Computed values

[ωB97M-V/C-PCM//B3LYP-D4] formation of Si(OH)(OSiH₃)₂(OP(O)(OH)₂) and CH₄ from Si(OH)(CH₃)(OSiH₃)₂ and H₃PO₄ in water, in pure water, 1 M undissociated molecules, continuum solvation only (remark: checked against only a few measurements): free-energy change ΔG from reactants to products at 25 °C = -96.9 kJ mol⁻¹
[r2SCAN molecular dynamics] rearranged form of amorphous SiO2 with F, one impact of a neutral 50 eV Ar atom, incident at 30° from the normal, on a line that passes 1.24 Å from O 2.6 Å below the top and 1.90 Å from Si 4.0 Å below the top, slab at 0 K, at the moment of the greatest force on the projectile (remark: the slab is thin for this impact; one trajectory, not a mean; a learned potential made the glass): height of the topmost host atom minus that of the projectile = 2.09 Å
[r2SCAN molecular dynamics] hydroxylated monoclinic HfO2(001), with 7.6 bridging OH per nm², then modified (OH replaced by Cl: 1.9 per nm²), recoil ejection of HfCl from the surface, one run with HfCl recoiling as a unit at an initial 20.37 eV along the outward normal, bound to the surface by 5 Hf–O bonds, its Hf starting 2.25 Å below the uppermost atom, 1.06 nm² supercell at 0 K (remark: may be off, as the trajectory didn't conserve energy well): change in potential energy ΔU at t = 119.05 fs = 11.84 eV, change in potential energy ΔU at t = 146.44 fs = 11.88 eV, change in potential energy ΔU at t = 177.94 fs = 12.37 eV, change in potential energy ΔU at t = 209.44 fs = 12.83 eV, change in potential energy ΔU at t = 237.94 fs = 12.72 eV, change in potential energy ΔU at t = 267.94 fs = 13.21 eV
[PBE0-D3(BJ)/SMD//B3LYP-D4] H₂O₂ + Si(OH)₃(OSc(OH)₂(H₂O)) → Sc(OH)₂(OOH)(H₂O) + Si(OH)₄ (in water), in pure water, 1 M undissociated molecules, continuum solvation only (remark: checked against only a few measurements): free-energy change ΔG from reactants to products at 25 °C = 8.5 kJ mol⁻¹
[r2SCAN ΔSCF on r2SCAN+rVV10 geometries] clean Ru(0001), surface Ru atom (bonded to 9 Ru, and to 2 C of the adsorbate; 0.1 Å above the adsorbate-free surface's top heavy atom) beside intact adsorbed Ru(acac)3, areal coverage of 0.63 per square nanometer (remark: its lab check passed, but had no case like this; partly dissociated, with a bond stretched by over 18%): Ru 3d5/2 BE (vs. E_F, one-point calibration to experiment) = 279.64 eV, binding energy offset of the ruthenium 3d5/2 photoemission peak from the substrate's own peak = -0.36 eV, Ru 3d5/2 BE shift from the substrate line (initial-state part only) = -0.40 eV, Ru 3d5/2 final-state shift vs. the substrate line = 0.04 eV
[r2SCAN-D4//ωB97X-D3(BJ)] gas-phase dissociation PtCl2(PMe3) → PtCl2 + PMe3 (remark: not checked against measurements): bond strength (BDE, 0 K) = 2.95 eV
[r2SCAN+rVV10] Zn_5 cluster adsorbed on Ir(111), no chemical reaction with the support (remark: this method missed its lab check): energy of the heaped or upright form relative to the flat-lying form = 0.62 eV
[PBEsol ΔSCF on r2SCAN+rVV10 geometries] bare (010)-oriented β-Ga₂O₃ surface, surface Ga atom (bonded to 3 O, and to O of the adsorbate; level with the adsorbate-free surface's top heavy atom) beside the adsorbed product of the step H2O → OH* + H* (H2O dissociates at a bond to H), areal coverage of 0.73 per square nanometer (remark: its lab check passed, but had no case like this; the surface is metastable, as it has a lower form; its calibration, in a metal, may not carry over; the product may have lower forms): binding energy E_b of the gallium 2p3/2 level with respect to the vacuum level of the surface without adsorbates (calibrated to one measured line) = 1123.13 eV